Computed values

formula; symmetry; functional; result
BaAuZn2 intermetallic; No. 166; PET-OMAD-S (machine-learned potential); "G_VRH 14.48 GPa; E_VRH 39.62 GPa; elastic modulus C11 101.3 GPa; elastic modulus C12 57.79 GPa; elastic modulus C13 22.63 GPa; elastic modulus C33 65.83 GPa"
AgBSiO4; I-4; MACE-MPA-0 (machine-learned potential); "G_VRH 48.58 GPa; E_VRH 128.5 GPa; elastic modulus C11 207.2 GPa; elastic modulus C12 62.59 GPa; elastic modulus C13 92.88 GPa; elastic modulus C33 172.2 GPa"
ZnSrAsH; No. 156; MACE-MPA-0+D3(BJ) (machine-learned potential); "G_VRH 36.84 GPa; E_VRH 88.73 GPa; elastic modulus C11 128.2 GPa; elastic modulus C12 39.14 GPa; elastic modulus C13 23.25 GPa; elastic modulus C33 59.47 GPa"
ZnRuGa intermetallic; No. 47; SevenNet-l3i5 (machine-learned potential); "G_VRH 42.82 GPa; E_VRH 114.4 GPa; Poisson's ratio from the Hill-averaged bulk and shear moduli 0.336; longitudinal wave speed cL in a polycrystal 4.840 km/s; isotropic aggregate VS 2.404 km/s; elastic Debye temperature θD 308.5 K"
CsClF6; No. 166; DFT-PBEsol; "G_VRH 4.44 GPa; E_VRH 11.63 GPa; elastic modulus C11 16.47 GPa; elastic modulus C12 6.70 GPa; elastic modulus C13 7.03 GPa"
LiCaZrAu intermetallic; No. 216; PET-OMAD-S+D3(BJ) (machine-learned potential); "G_VRH 31.10 GPa; E_VRH 82.27 GPa; elastic modulus C11 104.5 GPa; elastic modulus C12 63.78 GPa; elastic modulus C44 41.30 GPa; Poisson's ratio from the Hill-averaged bulk and shear moduli 0.323"
Sc2InAlN4 (scandium indium aluminum nitride); No. 12; PET-MAD-S 1.6 (machine-learned potential); "G_VRH 138.0 GPa; E_VRH 339.2 GPa; Poisson's ratio from the Hill-averaged bulk and shear moduli 0.229; longitudinal wave speed cL in a polycrystal 8.454 km/s; isotropic aggregate VS 5.011 km/s; elastic Debye temperature θD 745.9 K"
Au2ZnSiTe4; I-42m; DFT-PBEsol; "G_VRH 17.84 GPa; E_VRH 48.44 GPa; elastic modulus C11 71.38 GPa; elastic modulus C12 47.30 GPa; elastic modulus C13 50.32 GPa; elastic modulus C33 70.78 GPa"